Within RPBE, a near-interface Si dangling bond with three Si back-bonds at Al$_{2}$O$_{3}$/Si(001) (0.5 Å into the Si from interface 2, the lower (001) face of Si against Al2O3, total charge 0, reaction: among the atoms of Si• + HCl, a step that breaks O-H) (remark: one path at one site in one model; the path dips below its end; not checked against measurements) is found to have an energy of the final state relative to the neutral dangling bond alone and HCl in the gas of 1.17 eV.